DFT results

Crystal & Case & Theory & Remark & Bader charge on the attacked Hf atom [e] & Bader charge on the leaving O atom [e] & Atoms-in-molecules (AIM) net charge of the molecule's attacking hydrogen [e] & Bader charge on the transferred H atom [e] \\
\hline
a-Hf$_{2}$Si$_{2}$O$_{5}$N$_{2}$ & reaction Hf-O + H2 → Hf-H + H-O of one molecule with one Hf-O bond, at one 1.96 Å bond picked for a low transition state, with the attacked Hf bonded to 4 O and 2 N, and the leaving O to 1 Si and 1 Hf at an angle of 131° to the bond, in the product & r2SCAN+rVV10 & a learned potential made the glass; other bonds change too; the attacked bond doesn't fully break & 2.50 & -1.47 & -0.56 & 0.66 \\